DFT results

formula  space group  case  theory  result
NiIrGe2  Pmc21  -  r²SCAN  shear modulus G 79 GPa; elastic modulus 205 GPa
KTi9Ta3C8O6  P31m  -  r²SCAN  V/N 12.6 A^3/atom
ScTiTaOs4Al  P4/mmm  (111) facet  r²SCAN  surface energy γ 2.98 J/m²
La3RhC4  Immm  -  r²SCAN+rVV10  bulk modulus B0 121 GPa
ScMoGe  P-62m  ISPIN = 1  r²SCAN  enthalpy of formation -0.43 eV/atom
Ti2Mo2C3As2  P-3m1  -  r²SCAN  calculated density 7.03 g cm⁻³; cohesive energy Ec 5.94 eV/atom; total DOS at the Fermi energy 0.473 per eV per atom
Pr3CBr5  C2/m  -  r²SCAN+rVV10  V/N 29.4 A^3/atom
Ir6BeGa4Al  P4mm  -  r²SCAN  bulk modulus B0 254 GPa
FeRh2Cu  Fm-3m  neutral vacant Fe site (Va_Fe), iron chemical potential at its upper limit  r²SCAN  defect formation energy 2.57 eV
KTlCS3  Cc  (11-1) facet  r²SCAN+rVV10  surface energy γ 0.24 J/m²
La2MgMoO6  P2_1/c  -  r²SCAN+U  shear modulus G 72 GPa; elastic modulus 186 GPa
BeCN2  Pna2_1  -  HSE06  enthalpy of formation -0.44 eV/atom
Cu2Cd2Zn5GeS10  C2  -  DD-r²SCANH with spin-orbit coupling  DD-r²SCANH Eg(min. direct) − Eg(fundamental) 0.00 eV
LaZr2N4  Pnma  neutral vacant N site (Va_N)  r²SCAN  change in total cell magnetization due to one vacancy -9.42 μ_B
In17N12  R3m  -  r²SCAN+rVV10, with faces that a learned potential relaxed and DFT didn't  formation energy of a 5 nm nanoparticle from MLIP-relaxed slabs (no DFT relaxation) 0.044 eV/atom
Ta2SiB2  Pmmn  -  r²SCAN  V/N 11.4 A^3/atom